{"compound": "Hf3Ti2In", "space_group": "Cmmm", "system": "(010) surface, 13.2 Å film", "method": "SOGGA", "vacuum work function [eV]": 4.04}